According to LDA, Ti4Rh4Bi3As in P-43m has an onset of strong absorption (10 per μm) of 1.558 eV, a reflectance at 589 nm of 63.64 %, a refractive index at 589 nm of 5.303, an extinction coefficient at 589 nm of 4.314, a refractive index at 193 nm of 1.077 and an extinction coefficient at 193 nm of 2.040. According to PBEsol, Sc4ZrNi5 in P4/mmm (+4.5% shear strain between [001] and [100]) has a calculated band gap of 0.00 eV.